DFT results

DFT-PBEsol predicts that V_Ga^0 (site 1 of 2) in ordered Ga0.4Al0.6P0.8As0.2 (No. 8) (30-atom simulation cell) has a mean radial displacement of the defect's first coordination shell (positive outward) of -0.120 Å and a greatest distance moved by any host atom of 0.130 Å.
PBE+D3(BJ) gives a neutral In vacancy (site 1 of 3) in In3GaTeSe3 (P3m1) (32-atom cell) a mean radial displacement of the defect's first coordination shell (positive outward) of -0.738 Å and a greatest distance moved by any host atom of 1.330 Å.